First-principles data

With r2SCAN, we obtain for KGdP$_{2}$O$_{7}$ (space group No. 5) a hole effective density of states (Nv) at 300 K of 4.8e+20 cm^-3, a VB1–VB2 splitting in the spin channel of the VBM of 0.06 eV and a depth of the opposite-spin valence-band top below the VBM of 0.08 eV.
Calculations on KZnNpS$_{3}$ (space group No. 63) with r2SCAN+rVV10 yield a hole effective density of states (Nv) at 300 K of 1e+20 cm^-3, a VB1–VB2 splitting in the spin channel of the VBM of 0.00 eV and a depth of the opposite-spin valence-band top below the VBM of 2.29 eV.
With r2SCAN+U, we obtain for K$_{4}$U$_{3}$MoO$_{12}$ (space group No. 139) a hole effective density of states (Nv) at 300 K of 1.9e+21 cm^-3, a VB1–VB2 splitting in the spin channel of the VBM of 0.00 eV and a depth of the opposite-spin valence-band top below the VBM of 1.27 eV.
With r2SCAN+U+rVV10, we obtain for RbYNiCl$_{6}$ (space group No. 149) a hole effective density of states (Nv) at 300 K of 5e+20 cm^-3, a VB1–VB2 splitting in the spin channel of the VBM of 0.00 eV and a depth of the opposite-spin valence-band top below the VBM of 0.26 eV.
Calculations on Cs$_{2}$FeO$_{4}$ (space group No. 62) with r2SCAN+U yield a hole effective density of states (Nv) at 300 K of 8.5e+20 cm^-3, a VB1–VB2 splitting in the spin channel of the VBM of 0.00 eV and a depth of the opposite-spin valence-band top below the VBM of 0.56 eV.
Calculations on SrV4O10 (space group P-1) with r2SCAN+U yield a hole effective density of states (Nv) at 300 K of 4.2e+20 cm^-3, a VB1–VB2 splitting in the spin channel of the VBM of 0.00 eV and a depth of the opposite-spin valence-band top below the VBM of 1.89 eV.
With r2SCAN+U, we obtain for Fe5Ti3O12 (space group P1) a hole effective density of states (Nv) at 300 K of 7.3e+20 cm^-3, a VB1–VB2 splitting in the spin channel of the VBM of 0.02 eV and a depth of the opposite-spin valence-band top below the VBM of 1.05 eV.